DFT results

Calculations on aurous iodide (P$\bar{3}$m1, No. 164) with vdW-DF3-opt1 (remark: doubtful: the gap is so narrow that the bands may be crossed or inverted) yield a calculated electronic band gap of 0.1 eV.
Calculations on 3C-carborundum (F$\bar{4}$3m, No. 216) with HSEsol yield a calculated electronic band gap of 2.2 eV. In the lab, SiC (F-43m) shows a band gap of 2.2 eV (3C, bulk).
Calculations on SnGeSi$_{2}$O$_{8}$ (Cmmm, No. 65) with sX-LDA yield a calculated electronic band gap of 4.5 eV.
With r2SCAN meta-GGA, we obtain for CdSn$_{2}$O$_{5}$ (Cmcm, No. 63) a calculated electronic band gap of 1.1 eV.
With DFT-LDA, we obtain for CGe$_{2}$Si$_{5}$ (I$\bar{4}$2m, No. 121) (shear strain of +2.25% between the [110] and [001] directions) (remark: doubtful: the gap is so narrow that the bands may be crossed or inverted) a calculated electronic band gap of 0.1 eV.
Calculations on SnSi$_{3}$ (Pmmn, No. 59) with DFT-LDA yield a calculated electronic band gap of 0.3 eV.
With HSE06 hybrid DFT, we obtain for Ca$_{2}$HgF$_{6}$ (Immm, No. 71) a calculated electronic band gap of 5.1 eV.
With HSE06 hybrid DFT, we obtain for Ti2HgIBr3 (Cm) a calculated electronic band gap of 0.7 eV.
With HSE06 hybrid DFT, we obtain for MgHf$_{2}$O$_{5}$ (Cmcm, No. 63) a calculated electronic band gap of 6.5 eV.
Calculations on Rb$_{2}$CaCd$_{2}$Te$_{4}$ (C2/m, No. 12) with HSE06 hybrid DFT yield a calculated electronic band gap of 2.2 eV.
With HSE06 hybrid DFT, we obtain for Al$_{2}$PSb (R3m, No. 160) a calculated electronic band gap of 1.1 eV.
Calculations on Al$_{2}$NP (R3m, No. 160) (-3.6% (0001) biaxial strain) with HSE06+D3(BJ) yield a calculated electronic band gap of 0.0 eV.